{"formula": "CaMgGeO4", "sg": "Pnma", "xc": "r2SCAN", "lattice thermal conductivity in its best direction at 300 K by the Boltzmann equation in r2SCAN [W/(m K)]": 7.96}
{"formula": "La4MgSi3O13", "sg": "P63", "xc": "r2SCAN", "lattice thermal conductivity in its best direction at 300 K by the Boltzmann equation in r2SCAN [W/(m K)]": 1.78}